Ca₂CuGe₂ in C2/m, No. 12, (010) slab, 6.5 Å thick / GGA-PBEsol / avg. NN distance rNN 2.664 Å / film thickness (nucleus to nucleus) 4.467 Å / shortest interatomic distance d_min 2.407 Å
Ti₂ZrMoC₄ in R3m, No. 160 / LDA (remark: doubtful: it includes the strain energy of another functional's geometry) / ΔHf -0.73 eV atom⁻¹
LiZrRhPb in F-43m, neutral Zr vacancy, 32-atom cell, from the pure elements / TM (remark: doubtful: the cell isn't fully relaxed) / E_f 2.44 eV
In₃Au₃PdSn₂ in P3m1, No. 156, Cd dopant on a Sn site (10-fold site), 1 of 8 replaced / r²SCAN / DOS within ~0.4 eV of EF 0.319 states/eV per atom
FrKI₂ in R3̄m, No. 166, (101̄0) slab, 12.0 Å thick / GGA-PBEsol / ionisation energy 4.52 eV
Cs₄AuBr₃ in Cmmm, No. 65, neutral Br vacancy (site 2 of 2), calculated in a cell of 32 atoms / r²SCAN / net spin magnetic moment per cell 1 μ_B / largest local magnetic moment (spin contribution) 0.021 μ_B
InGa3S6 in P1 / PET-OMat-S+D3(BJ) (machine-learned potential) / G_VRH 23.13 GPa / Hill Young's modulus EH 57.22 GPa / largest normal-mode wavenumber at the simulation cell's Brillouin-zone center 394.7 cm-1 / νH 0.237 / longitudinal sound velocity vl (polycrystalline) 4.172 km/s / shear sound speed (polycrystalline) 2.450 km/s
CaIrGa₄ in Pmma, No. 51, Hg dopant on a Ga site (next to 2 Ca, 8 Ga and 2 Ir), 1 of 16 replaced / TM / DOS within ~0.4 eV of EF 0.305 states/eV per atom
TaNb₄C₅ in R3̄m, No. 166, neutral C vacancy (site 1 of 3), calculated in a cell of 40 atoms / r²SCAN / DOS within ~0.4 eV of EF 0.362 states/eV per atom
TiAl₃ in I4/mmm, No. 139, Au dopant on an Al site (site 5 of 5), 8.33% Au doping / r²SCAN / cell parameter a 3.865 Å / cell length c 33.56 Å / average distance from the dopant site to its 12 nearest neighbors 2.824 Å / change in average atomic volume 0.510 %
Ta₂WMoS₈ in P3m1, No. 156, vanadium dopant on a Ta site (site 1 of 2), 1 of 6 replaced / r²SCAN+rVV10 / cell parameter a 3.240 Å / cell length c 24.74 Å / average distance from the dopant site to its 6 nearest neighbors 2.404 Å / change in average atomic volume -0.346 %
W4Mo3 in C2/m / r²SCAN / cell parameter a 9.484 Å / lattice constant b 4.471 Å / cell length c 5.242 Å
Pd₃S in Cmcm, No. 63 / vdW-DF-cx / DOS within ~0.4 eV of EF 0.570 states/eV per atom
Ir₄Ni in R3̄m, No. 166 / PET-OMat-S (machine-learned potential) / G_VRH 179.4 GPa / Hill Young's modulus EH 449.2 GPa / C11 580.2 GPa / C12 180.9 GPa / C13 160.0 GPa / C33 559.1 GPa
Ir₈Mg₅CdSi₂ in Amm2, No. 38 / HSE / theoretical VBM–CBM gap 0.00 eV
In₂PBi in I4̄2d, No. 122, (110) slab, 4.5 Å thick / GW (G₀W₀@r²SCAN) / theoretical Eg^dir 2.765 eV